First-principles data

When SrAs2S4 (Cc) is calculated with r²SCAN+rVV10, the electric field gradient Vzz at Sr is 6.87 ×10²¹ V/m², the asymmetry parameter of the electric field gradient at Sr is 0.45, the modulus of the strontium nuclear quadrupole coupling e²Qq/h is 50.7 MHz and the highest-frequency Sr NQR line is 8.30 MHz. We ran r²SCAN+U on Sr₃CrSbO₇ (I4mm) and found that its electric field gradient Vzz at Cr is 5.15 ×10²¹ V/m², its asymmetry parameter of the electric field gradient at Cr is 0.00, its modulus of the chromium nuclear quadrupole coupling e²Qq/h is 18.7 MHz, its highest-frequency Cr NQR line is 9.35 MHz, its electric field gradient Vzz at Sb is -17.9 ×10²¹ V/m² and its asymmetry parameter of the electric field gradient at Sb is 0.00. We ran r²SCAN+rVV10 on C₂H₁₂FFeN₆O₈S₂ (C2/c) and found that its electric field gradient Vzz at Fe is 3.40 ×10²¹ V/m², its asymmetry parameter of the electric field gradient at Fe is 0.59, its electric field gradient Vzz at C is 2.79 ×10²¹ V/m², its asymmetry parameter of the electric field gradient at C is 0.06, its electric field gradient Vzz at S is 2.81 ×10²¹ V/m² and its asymmetry parameter of the electric field gradient at S is 0.99. When Hf₃InCN (P-3m1) is calculated with r2SCAN meta-GGA, the electric field gradient Vzz at In is -23.5 ×10²¹ V/m², the asymmetry parameter of the electric field gradient at In is 0.00, the modulus of the indium nuclear quadrupole coupling e²Qq/h is 439 MHz, the highest-frequency In NQR line is 73.1 MHz, the electric field gradient Vzz at C is 0.63 ×10²¹ V/m² and the asymmetry parameter of the electric field gradient at C is 0.00.